We ran ωB97M-V//r²SCAN+rVV10 with a CCSD(T) cluster correction on the reaction O-H* + BBr3 → O-BBr2* + HBr (first ligand exchange) on silanol-terminated SiO2(101) in the α-cristobalite structure, αOH = 4.9 OH/nm² (single silanols only) (A = 1.63 nm² per surface cell) (remark: not checked against measurements) and found that its energy of adsorption before reaction, with negative values for bound states is -0.82 eV, its reaction energy from separated reactants to separated products is -0.78 eV, its E(adsorbed products) − E(separated reactants), before desorption is -1.15 eV and its energy of desorption of the gaseous product is 0.37 eV.
When the etch step (*Ge)2(*GeH)SiH + H2O(g) → (*Ge)2SiH(OH) + *GeH2 (H2O breaking the Si-Ge dimer bond) on Si0.5Ge0.5(100)-(2×1), with one H on each dimer atom (one Si at the site coordinated before the step to H at 1.49 Å and Ge at 2.38, 2.39 and 2.44 Å, 1.22 nm² simulation cell) is calculated with RPBE//r²SCAN+rVV10 (remark: not checked against measurements; one random arrangement of the alloy), the energy of adsorption before the reaction step (negative if bound) is 0.10 eV, the ΔE_rxn (separated reactants → product) is -0.16 eV and the E_rxn at the lowest-energy site found, separated reactants → product is -0.23 eV.
When the etch step H(g) → H (on its neighbour Si), with none of the surface's bonds parted (the first reaction of H• near the Si-Si back bond of (*Si)3SiCl) on Si(111) capped by a monolayer of Cl, one on each topmost Si (surface area of 1.15 nm² per cell) is calculated with rev-vdW-DF2//r²SCAN+rVV10 (remark: not checked against measurements), the energy of adsorption before the reaction step (negative if bound) is -0.06 eV and the ΔE_rxn (separated reactants → product) is -0.51 eV.
When the etch step (*Ge)2(*GeCl)GeCl + NH3(g) → (*Ge)2(*GeCl)Ge(NH2) + HCl(g) (NH3 replacing Cl) on Ge(100)-(2×1), with one Cl on each dimer atom (1.28 nm² cell) is calculated with rev-vdW-DF2//r²SCAN+rVV10 (remark: not checked against measurements), the energy change on adsorption of the intact reactant (negative if bound) is -0.46 eV, the reaction energy from separated reactants to separated products is 0.58 eV, the reaction energy ΔEr (free reactants to adsorbed products, desorption excluded) is 0.36 eV and the desorption energy E_des of the volatile product is 0.22 eV.
We ran ωB97M-V//r²SCAN+rVV10 on the reaction CH3(g) + H* → CH4(g) (abstraction by a radical) at a surface C atom at a step's edge on H-saturated 4H-SiC(0001) with single-bilayer steps (A = 2.62 nm² per surface cell) (remark: not checked against measurements) and found that its energy of adsorption before reaction, with negative values for bound states is -0.18 eV, its reaction energy from separated reactants to separated products is -0.20 eV, its E(adsorbed products) − E(separated reactants), before desorption is -0.37 eV and its energy of desorption of the gaseous product is 0.17 eV.
We ran r²SCAN+rVV10 on the etch step *HfCl2 + HCl(g) → *HfCl2-Cl + H (on 1 O) (HCl splitting its H-Cl bond) on chlorinated m-HfO2(-111), terminal Cl 2.3 nm⁻², bridging Cl 6.9 nm⁻² (at a site where one Hf atom starts bonded to O at 1.98, O at 2.03, O at 2.06, O at 2.17, O at 2.31, Cl at 2.42, Cl at 2.73 Å, 1.31 nm² cell) (remark: not checked against measurements; includes the strain of a crowded layer) and found that its energy of adsorption before the reaction step (negative if bound) is -0.28 eV and its ΔE_rxn (separated reactants → product) is 1.75 eV.